First-principles data

At the r2SCAN meta-GGA level, LaGeBO5 (P31) shows a density of 5.15 g/cm³, an energy above competing phases of -5 meV/atom and a cohesive energy of 6.30 eV/atom. According to HSE06 hybrid DFT, lead hafnate (Pbam, #55) (remark: without LO-TO splitting) has a highest zone-center phonon of 805 cm⁻¹. According to r2SCAN meta-GGA, C14 Laves phase TaFe2 (elements: metals) has an energy of the cheapest swap of two unlike atoms of 0.87 eV. At the RPA on RPBE's orbitals, for r2SCAN's lowest face level, Pd2Si (I4/mmm) shows a surface energy by the RPA of 1.29 J/m².